Relaxed structures from a DFT study of interstitial V at the perfect 60° dislocation in Si (Fd-3m)

They can include metastable forms and reference structures, such as a clean host or a free molecule. Learned potentials proposed many of the starting structures, and made any amorphous part.

The defect in the dipole's cell (Si576V, net moment 3 μB), relaxed in r2SCAN:
577
Lattice="18.2425 -18.9558 -1.0481 21.6862 18.9558 0.6063 0 0 15.3992" pbc="T T T"
Si 31.038 -2.462 -0.254
Si 23.795 -0.406 -0.184
Si 25.928 0.435 -0.184
Si 22.093 -3.558 -0.051
Si 17.625 -2.753 -0.067
Si 19.834 -16.196 0.02
Si 22.116 -15.403 0.029
Si 20.05 -6.711 0.047
Si 22.258 -5.921 0.037
Si 15.477 -3.586 0.008
Si 28.877 -3.412 0.013
Si 24.296 -2.742 -0.047
Si 15.597 -15.344 0.101
Si 22.277 -13.037 0.075
Si 24.547 -12.28 0.109
Si 17.884 -12.211 0.102
Si 17.908 -9.86 0.115
Si 24.582 -9.89 0.1
Si 20.115 -9.069 0.083
Si 26.801 -6.688 0.095
Si 15.645 -5.936 0.091
Si 29.035 -5.819 0.143
Si 11.296 -3.174 0.148
Si 15.686 -13.011 0.159
Si 13.551 -9.127 0.19
Si 26.831 -9.1 0.151
Si 13.503 -6.813 0.155
Si 32.3 0.79 0.176
V 33.36 -1.84 0.32
Si 10.891 -0.925 0.333
Si 11.35 -9.847 0.367
Si 9.127 -6.138 0.492
Si 38.805 -0.414 0.526
Si 34.626 0.622 0.504
Si 6.914 -6.789 0.613
Si 9.142 -3.853 0.593
Si 4.99 -2.748 0.762
Si 35.083 2.908 0.769
Si 33.041 6.81 0.917
Si 5.434 -0.412 0.975
Si 7.708 0.312 1.042
Si 1.153 0.42 0.981
Si 30.793 3.966 1.039
Si 29.069 0.908 1.137
Si 8.404 2.62 1.134
Si 30.811 6.229 1.077
Si 28.605 9.859 1.155
Si 10.846 3.291 1.338
Si 10.844 5.744 1.288
Si 13.097 6.636 1.347
Si 26.458 6.798 1.338
Si 13.085 9.062 1.294
Si 26.408 9.12 1.312
Si 15.379 12.26 1.344
Si 28.664 3.159 1.352
Si 17.682 5.917 1.423
Si 24.307 5.935 1.401
Si 19.893 6.715 1.427
Si 19.838 9.079 1.395
Si 15.34 9.865 1.355
Si 22.051 9.88 1.378
Si 22.095 12.24 1.395
Si 17.649 13.03 1.403
Si 24.303 13.065 1.354
Si 24.457 15.418 1.422
Si 15.627 2.73 1.488
Si 22.317 2.751 1.538
Si 17.835 3.551 1.507
Si 24.47 3.583 1.479
Si 17.83 15.404 1.47
Si 20.121 16.205 1.479
Si 13.975 -0.45 1.673
Si 20.528 -0.41 1.722
Si 27.19 -0.289 1.739
Si 16.114 0.394 1.657
Si 22.701 0.406 1.732
Si 18.751 -3.562 1.874
Si 25.515 -3.499 1.916
Si 14.375 -2.799 1.927
Si 20.933 -2.757 1.855
Si 27.749 -2.616 1.95
Si 16.57 -16.211 2.004
Si 18.796 -15.383 1.968
Si 18.95 -13.023 2.017
Si 21.184 -12.23 2.004
Si 21.225 -9.863 2.008
Si 16.804 -9.082 2.046
Si 23.46 -9.078 2.017
Si 16.739 -6.731 2.017
Si 23.413 -6.699 1.975
Si 18.922 -5.92 1.965
Si 25.643 -5.885 2.001
Si 14.594 -12.235 2.092
Si 14.619 -9.901 2.113
Si 27.977 -9.916 2.095
Si 30.228 -6.596 2.094
Si 12.435 -6.176 2.134
Si 12.362 -3.895 2.054
Si 32.514 -5.797 2.177
Si 32.708 -3.389 2.175
Si 31.202 0.832 2.245
Si 10.237 -9.142 2.331
Si 10.229 -6.845 2.383
Si 35.044 -2.718 2.376
Si 35.509 -0.367 2.434
Si 37.79 0.417 2.461
Si 5.867 -5.968 2.564
Si 8.123 -2.949 2.553
Si 5.938 -3.64 2.656
Si 33.96 3.656 2.709
Si 10.844 -0.89 2.778
Si 34.071 5.98 2.81
Si 2.193 -0.397 2.907
Si 4.481 0.404 2.946
Si 31.732 3.025 2.891
Si 8.565 -0.667 2.963
Si 4.962 2.741 3.002
Si 29.71 6.877 3.047
Si 7.307 3.466 3.062
Si 7.426 5.858 3.091
Si 29.693 9.17 3.078
Si 9.715 6.603 3.189
Si 11.966 9.919 3.196
Si 25.318 9.927 3.231
Si 12.154 2.629 3.318
Si 14.291 5.881 3.294
Si 27.559 6.046 3.259
Si 16.526 6.697 3.333
Si 23.2 6.729 3.323
Si 16.483 9.077 3.289
Si 23.142 9.083 3.297
Si 18.722 9.868 3.317
Si 18.77 12.239 3.323
Si 25.347 12.255 3.264
Si 21.014 13.034 3.33
Si 25.567 2.798 3.424
Si 14.401 3.499 3.377
Si 21.182 3.562 3.443
Si 27.658 3.718 3.379
Si 21.014 5.921 3.36
Si 21.194 15.395 3.393
Si 23.438 16.22 3.377
Si 12.69 0.311 3.501
Si 18.999 2.752 3.453
Si 17.218 -0.418 3.626
Si 19.38 0.404 3.617
Si 23.924 -0.388 3.67
Si 26.095 0.486 3.673
Si 22.097 -3.552 3.802
Si 17.632 -2.76 3.79
Si 24.308 -2.739 3.814
Si 19.848 -16.19 3.879
Si 15.487 -15.41 3.923
Si 22.124 -15.39 3.883
Si 22.285 -13.024 3.926
Si 17.855 -12.239 3.948
Si 24.598 -9.869 3.949
Si 20.106 -9.078 3.932
Si 20.048 -6.714 3.894
Si 26.839 -6.643 3.945
Si 15.641 -5.945 3.947
Si 22.259 -5.919 3.886
Si 15.486 -3.593 3.852
Si 29.091 -3.297 3.911
Si 11.217 -2.989 3.864
Si 15.646 -13.058 3.993
Si 24.556 -12.262 3.958
Si 17.895 -9.88 3.963
Si 26.853 -9.069 4
Si 29.089 -5.748 3.992
Si 13.549 -9.164 4.071
Si 13.513 -6.857 4.061
Si 31.536 -2.614 4.081
Si 32.104 -0.277 4.141
Si 11.343 -9.88 4.221
Si 9.134 -6.087 4.336
Si 34.424 0.447 4.334
Si 9.132 -3.789 4.422
Si 38.814 -0.412 4.375
Si 6.919 -6.743 4.471
Si 5.018 -2.755 4.633
Si 34.943 2.766 4.584
Si 1.143 0.428 4.827
Si 33.025 6.771 4.772
Si 5.536 -0.427 4.869
Si 30.799 3.847 4.884
Si 30.807 6.135 4.928
Si 7.879 0.29 4.982
Si 8.438 2.626 4.996
Si 28.597 9.908 5.027
Si 10.853 5.752 5.141
Si 26.432 6.855 5.149
Si 13.092 9.072 5.14
Si 26.397 9.167 5.142
Si 10.862 3.302 5.196
Si 24.302 5.945 5.249
Si 13.103 6.645 5.196
Si 19.84 9.078 5.245
Si 15.344 9.887 5.193
Si 22.055 9.879 5.23
Si 22.099 12.241 5.248
Si 15.378 12.293 5.163
Si 17.659 13.043 5.24
Si 24.312 13.059 5.216
Si 15.617 2.73 5.335
Si 28.717 2.995 5.344
Si 24.456 3.59 5.337
Si 17.682 5.909 5.271
Si 19.894 6.712 5.281
Si 17.883 15.412 5.325
Si 24.476 15.415 5.289
Si 20.152 16.201 5.338
Si 22.307 2.758 5.383
Si 17.834 3.543 5.357
Si 13.841 -0.497 5.496
Si 20.55 -0.41 5.547
Si 16.007 0.381 5.492
Si 22.714 0.413 5.539
Si 18.754 -3.567 5.727
Si 20.934 -2.758 5.705
Si 27.249 -0.316 5.665
Si 16.519 -16.222 5.83
Si 18.763 -15.396 5.807
Si 23.415 -6.702 5.823
Si 18.927 -5.925 5.815
Si 12.288 -3.73 5.816
Si 25.539 -3.504 5.762
Si 14.374 -2.805 5.764
Si 27.791 -2.637 5.801
Si 18.935 -13.035 5.863
Si 14.602 -12.266 5.943
Si 21.174 -12.237 5.853
Si 21.221 -9.868 5.857
Si 27.978 -9.913 5.943
Si 16.804 -9.088 5.896
Si 23.459 -9.082 5.865
Si 16.745 -6.734 5.866
Si 30.227 -6.606 5.944
Si 12.385 -6.054 5.95
Si 25.649 -5.887 5.851
Si 14.633 -9.94 5.97
Si 32.515 -5.856 6.04
Si 32.635 -3.462 6.032
Si 10.241 -9.135 6.171
Si 10.22 -6.833 6.222
Si 34.985 -2.74 6.174
Si 31.38 0.662 6.18
Si 35.471 -0.407 6.25
Si 37.756 0.398 6.295
Si 5.882 -5.964 6.438
Si 8.181 -2.946 6.431
Si 29.101 0.882 6.39
Si 5.979 -3.631 6.533
Si 34.005 3.635 6.559
Si 2.169 -0.39 6.741
Si 31.824 2.93 6.703
Si 34.081 5.961 6.658
Si 4.44 0.418 6.757
Si 4.963 2.748 6.847
Si 8.766 -0.723 6.924
Si 7.308 3.481 6.904
Si 7.427 5.868 6.936
Si 29.712 6.861 6.881
Si 29.703 9.159 6.919
Si 9.715 6.609 7.037
Si 11.966 9.913 7.044
Si 14.288 5.873 7.143
Si 27.508 6.174 7.08
Si 16.483 9.07 7.123
Si 25.332 9.905 7.104
Si 25.361 12.244 7.128
Si 12.156 2.597 7.176
Si 14.397 3.488 7.228
Si 27.577 3.891 7.156
Si 21.022 5.92 7.214
Si 16.523 6.691 7.175
Si 23.209 6.731 7.181
Si 23.146 9.085 7.153
Si 18.718 9.869 7.163
Si 18.765 12.241 7.167
Si 21.009 13.032 7.179
Si 23.432 16.225 7.226
Si 19.004 2.751 7.305
Si 25.564 2.794 7.266
Si 21.189 3.559 7.3
Si 21.201 15.392 7.25
Si 17.218 -0.415 7.437
Si 12.75 0.282 7.425
Si 19.394 0.403 7.442
Si 23.821 -0.4 7.504
Si 25.962 0.442 7.498
Si 22.098 -3.559 7.645
Si 17.617 -2.757 7.629
Si 19.825 -16.198 7.723
Si 22.113 -15.401 7.73
Si 20.046 -6.72 7.745
Si 22.256 -5.924 7.735
Si 15.47 -3.593 7.705
Si 24.306 -2.739 7.652
Si 15.49 -15.426 7.783
Si 22.28 -13.033 7.774
Si 24.553 -12.27 7.808
Si 17.849 -12.245 7.798
Si 17.892 -9.886 7.812
Si 24.596 -9.875 7.799
Si 20.103 -9.083 7.781
Si 26.851 -9.075 7.85
Si 26.838 -6.65 7.796
Si 15.638 -5.945 7.789
Si 29.09 -5.761 7.847
Si 29.086 -3.309 7.782
Si 11.295 -3.173 7.849
Si 15.644 -13.075 7.85
Si 13.541 -9.146 7.889
Si 13.497 -6.827 7.854
Si 31.532 -2.646 7.958
Si 10.89 -0.925 8.036
Si 11.344 -9.878 8.063
Si 32.221 -0.337 8.111
Si 9.125 -6.136 8.196
Si 38.784 -0.417 8.226
Si 34.492 0.403 8.212
Si 6.918 -6.799 8.334
Si 9.141 -3.851 8.296
Si 34.96 2.735 8.442
Si 4.989 -2.744 8.472
Si 33.032 6.771 8.608
Si 5.433 -0.409 8.679
Si 7.708 0.313 8.745
Si 1.139 0.416 8.685
Si 30.815 3.816 8.682
Si 29.048 0.899 8.837
Si 8.407 2.62 8.835
Si 30.826 6.106 8.753
Si 28.611 9.844 8.893
Si 10.847 3.291 9.037
Si 10.846 5.743 8.985
Si 13.098 6.634 9.043
Si 13.088 9.059 8.988
Si 26.405 9.126 9.028
Si 15.349 9.848 9.036
Si 15.394 12.235 9.012
Si 28.648 3.147 9.053
Si 17.681 5.916 9.117
Si 24.308 5.934 9.109
Si 19.892 6.717 9.127
Si 26.456 6.806 9.066
Si 19.835 9.083 9.093
Si 22.048 9.881 9.081
Si 22.09 12.242 9.098
Si 17.658 13.027 9.096
Si 24.299 13.066 9.059
Si 17.83 15.398 9.148
Si 24.458 15.419 9.134
Si 15.626 2.729 9.186
Si 22.32 2.752 9.244
Si 17.835 3.551 9.204
Si 24.475 3.582 9.192
Si 20.116 16.195 9.175
Si 13.975 -0.454 9.371
Si 20.532 -0.41 9.413
Si 27.18 -0.302 9.444
Si 16.113 0.392 9.355
Si 22.708 0.407 9.42
Si 20.923 -2.759 9.544
Si 18.743 -3.566 9.567
Si 25.524 -3.504 9.604
Si 14.372 -2.804 9.626
Si 27.765 -2.622 9.644
Si 16.516 -16.232 9.692
Si 18.757 -15.396 9.66
Si 18.934 -13.036 9.711
Si 21.172 -12.238 9.699
Si 21.22 -9.87 9.704
Si 16.796 -9.094 9.743
Si 23.456 -9.083 9.713
Si 16.734 -6.741 9.713
Si 23.412 -6.703 9.67
Si 18.917 -5.926 9.661
Si 25.645 -5.889 9.696
Si 14.583 -12.26 9.784
Si 14.613 -9.922 9.808
Si 27.972 -9.929 9.793
Si 30.218 -6.635 9.795
Si 12.432 -6.185 9.831
Si 12.361 -3.903 9.752
Si 32.643 -3.569 9.839
Si 32.519 -5.932 9.877
Si 10.238 -9.159 10.023
Si 34.959 -2.76 10.022
Si 31.16 0.665 9.964
Si 10.227 -6.859 10.079
Si 35.459 -0.419 10.152
Si 37.743 0.388 10.168
Si 5.864 -5.963 10.268
Si 8.124 -2.947 10.256
Si 5.94 -3.637 10.361
Si 33.968 3.604 10.39
Si 10.846 -0.893 10.48
Si 31.783 2.865 10.535
Si 34.066 5.938 10.498
Si 2.183 -0.397 10.609
Si 4.474 0.407 10.646
Si 8.568 -0.667 10.665
Si 4.958 2.742 10.7
Si 7.304 3.464 10.761
Si 7.423 5.854 10.789
Si 29.764 6.752 10.763
Si 29.721 9.076 10.786
Si 9.711 6.594 10.886
Si 11.959 9.892 10.894
Si 25.313 9.929 10.941
Si 12.154 2.626 11.017
Si 14.29 5.877 10.991
Si 27.576 6.016 10.97
Si 16.526 6.691 11.029
Si 23.198 6.728 11.028
Si 16.482 9.068 10.983
Si 23.139 9.083 11
Si 18.718 9.866 11.019
Si 18.762 12.238 11.026
Si 25.344 12.257 10.969
Si 21.005 13.035 11.034
Si 25.581 2.789 11.135
Si 14.401 3.496 11.075
Si 21.179 3.562 11.145
Si 27.688 3.686 11.103
Si 21.011 5.922 11.061
Si 21.171 15.397 11.1
Si 23.422 16.221 11.083
Si 12.692 0.309 11.2
Si 18.996 2.752 11.153
Si 17.219 -0.419 11.322
Si 19.383 0.405 11.312
Si 23.908 -0.394 11.363
Si 26.077 0.474 11.375
Si 15.484 -3.597 11.55
Si 22.077 -3.559 11.485
Si 17.63 -2.763 11.486
Si 24.28 -2.746 11.487
Si 19.829 -16.194 11.568
Si 15.461 -15.428 11.629
Si 22.11 -15.394 11.576
Si 22.276 -13.029 11.622
Si 17.847 -12.248 11.645
Si 24.589 -9.88 11.646
Si 20.101 -9.085 11.627
Si 20.042 -6.72 11.589
Si 26.823 -6.665 11.642
Si 15.638 -5.951 11.643
Si 22.252 -5.925 11.579
Si 29.051 -3.338 11.607
Si 11.22 -2.993 11.562
Si 15.637 -13.07 11.691
Si 24.548 -12.271 11.654
Si 17.89 -9.886 11.66
Si 26.843 -9.087 11.697
Si 29.07 -5.782 11.689
Si 31.504 -2.759 11.704
Si 13.545 -9.179 11.766
Si 13.51 -6.868 11.756
Si 11.336 -9.903 11.912
Si 32.027 -0.453 11.863
Si 9.136 -6.092 12.03
Si 9.136 -3.794 12.119
Si 38.788 -0.421 12.075
Si 34.342 0.41 12.051
Si 6.925 -6.761 12.157
Si 5.013 -2.748 12.33
Si 34.909 2.744 12.305
Si 1.125 0.423 12.528
Si 33.027 6.743 12.459
Si 5.535 -0.423 12.566
Si 30.926 3.587 12.642
Si 30.863 5.941 12.649
Si 7.878 0.29 12.68
Si 8.437 2.624 12.694
Si 28.608 9.885 12.703
Si 10.849 5.743 12.84
Si 26.444 6.84 12.848
Si 13.084 9.051 12.842
Si 26.405 9.155 12.84
Si 10.86 3.296 12.895
Si 24.308 5.941 12.947
Si 13.099 6.631 12.896
Si 19.835 9.078 12.947
Si 15.342 9.846 12.899
Si 22.049 9.88 12.931
Si 15.376 12.233 12.885
Si 22.093 12.242 12.949
Si 24.306 13.062 12.917
Si 15.615 2.729 13.035
Si 28.786 2.895 13.046
Si 24.458 3.586 13.037
Si 17.677 5.912 12.973
Si 19.89 6.712 12.981
Si 17.642 13.014 12.957
Si 17.796 15.385 12.996
Si 24.47 15.418 12.988
Si 20.092 16.194 13.038
Si 22.307 2.757 13.082
Si 17.831 3.544 13.057
Si 13.844 -0.499 13.195
Si 20.547 -0.409 13.246
Si 16.01 0.381 13.191
Si 22.71 0.412 13.239
Si 18.757 -3.562 13.425
Si 25.465 -3.53 13.43
Si 20.936 -2.756 13.401
Si 27.174 -0.341 13.384
Si 16.524 -16.219 13.529
Si 18.766 -15.395 13.503
Si 23.398 -6.716 13.519
Si 18.934 -5.918 13.513
Si 25.626 -5.909 13.544
Si 12.291 -3.733 13.515
Si 14.377 -2.806 13.463
Si 27.68 -2.675 13.456
Si 18.935 -13.034 13.561
Si 14.639 -12.227 13.644
Si 21.173 -12.24 13.55
Si 21.215 -9.873 13.554
Si 27.965 -9.931 13.644
Si 16.819 -9.07 13.593
Si 23.45 -9.093 13.563
Si 16.752 -6.721 13.564
Si 30.197 -6.643 13.646
Si 12.386 -6.058 13.646
Si 14.65 -9.911 13.669
Si 32.529 -3.56 13.674
Si 12.431 -12.915 13.756
Si 32.491 -5.923 13.754
Si 10.243 -9.142 13.862
Si 10.22 -6.839 13.916
Si 34.945 -2.778 13.893
Si 35.447 -0.41 13.948
Si 31.06 -0.418 13.984
Si 37.754 0.394 14.008
Si 5.883 -5.96 14.118
Si 8.184 -2.948 14.126
Si 29.079 0.776 14.095
Si 5.982 -3.629 14.22
Si 34.077 3.737 14.284
Si 2.167 -0.393 14.434
Si 4.437 0.416 14.452
Si 4.956 2.746 14.541
Si 29.732 6.827 14.539
Si 8.767 -0.724 14.621
Si 7.302 3.477 14.6
Si 7.419 5.861 14.634
Si 29.709 9.133 14.588
Si 31.951 2.975 14.652
Si 9.707 6.597 14.736
Si 11.952 9.888 14.744
Si 27.608 3.839 14.83
Si 14.286 5.871 14.846
Si 27.53 6.131 14.763
Si 16.479 9.07 14.841
Si 23.146 9.085 14.848
Si 25.333 9.905 14.794
Si 25.364 12.243 14.821
Si 12.155 2.596 14.876
Si 14.396 3.487 14.93
Si 21.021 5.92 14.911
Si 16.52 6.69 14.884
Si 23.208 6.731 14.875
Si 18.716 9.865 14.869
Si 18.762 12.236 14.879
Si 21.004 13.032 14.881
Si 21.176 15.393 14.941
Si 23.415 16.225 14.919
Si 19.001 2.752 15.004
Si 25.57 2.786 14.959
Si 21.186 3.559 14.997
Si 17.22 -0.412 15.139
Si 12.752 0.282 15.124
Si 19.396 0.405 15.144
